Calculated properties

B3LYP-D4/C-PCM run on the intermediate in the aqueous cleavage of the In-Sb bond of In(OH)2(H2O)-SbH2 (a cluster model of InSb) by acid hydrolysis with H3O⁺, 3 further explicit waters, etchant at 1 mol/L, hydrolysis; at this point: with the bond whole and no new group other than water on the metal finished: In(central)–Sb(leaving) bond length = 2.822 Å
B3LYP-D4/C-PCM run on the first intermediate in the aqueous cleavage of the In-Sb bond of InCl2(H2O)-SbH2 (a cluster model of InSb) by HF, 3 further explicit waters, etchant at 1 mol/L, a path on which the metal first binds the new group; at this point: with the bond whole and a new group other than water on the metal finished: In(central)–Sb(leaving) bond length = 2.785 Å, d(In–F) of the new bond = 2.126 Å, ∠(new ligand–central atom–leaving group) = 114 °
B3LYP-D4/C-PCM run on first transition state in the aqueous cleavage of the In-Sb bond of In(OH)2(H2O)-SbH2 (a cluster model of InSb) by acid hydrolysis with H3O⁺, 3 further explicit waters, etchant at 1 mol/L, hydrolysis; at this point: 3 H transfers finished: In(central)–Sb(leaving) bond length = 2.768 Å, absolute value of the imaginary frequency = 915 cm-1